Computed values

When zinc-blende boron phosphide (F-43m, No. 216) is calculated with r2SCAN, the median energy of the optical transitions is 6.417 eV. We ran r2SCAN on stannite Cu2HgGeS4 and found that its median energy of the optical transitions is 3.941 eV. When monoclinic In2AlPSbAs (Pm, No. 6) is calculated with HSE06, the median energy of the optical transitions is 4.206 eV. When tetragonal perovskite SnTiO3 is calculated with TASK, the median energy of the optical transitions is 7.375 eV. We ran TASK on rhombohedral Li3VS3Se (R3m, No. 160) and found that its median energy of the optical transitions is 5.315 eV. We ran B3PW91 on monoclinic SnSeO5 (C2/c, No. 15) and found that its median energy of the optical transitions is 11.27 eV. When tetragonal CaMgTe2Mo2O12 (P-4, No. 81) is calculated with HSE06, the median energy of the optical transitions is 8.388 eV. When Cu4TiTe4 (I-42m) is calculated with r2SCAN, the median energy of the optical transitions is 2.710 eV. We ran MS0 on monoclinic CdAl4As4S (Cm, No. 8) and found that its median energy of the optical transitions is 5.168 eV. When trigonal silver aluminum sulfide (P3m1, No. 156) is calculated with LAK, the median energy of the optical transitions is 6.557 eV. We ran PBEsol on rhombohedral Lu4Sn3GeO14 (R-3m, No. 166) and found that its median energy of the optical transitions is 8.680 eV and its energy of mixing from Lu2Sn2O7 and Lu2Ge2O7 in the Fd-3m structure is 3.277 meV/atom. We ran r2SCANh on triclinic Ca4GeTe3S2 (P1, No. 1) and found that its median energy of the optical transitions is 5.349 eV.